Sc_Mo point defect in suspended monolayer 2H-MoS2
functional: dielectric-dependent range-separated hybrid r2SCAN
remark: a further charge may be stable
highest stable charge state: 1 e
lowest thermodynamically stable charge state: -2 e

amorphous InGaZnO_x (In/Ga/Zn molar ratio 5/1/6), O atom (bonded to 2 In and 2 Zn; 2.79 Å from the defect) at interstitial H (charge -1; as H on metal; nearest metals Zn at 1.9 Å, In at 2.0 Å, In at 2.2 Å, Zn at 3.2 Å and Ga at 3.3 Å)
functional: DFT (r2SCAN)
remark: such values missed their lab check; a learned potential made the glass; usually not the lowest form at this charge
oxygen-17 quadrupolar coupling C_Q: 2.42 MHz
η_Q: 0.77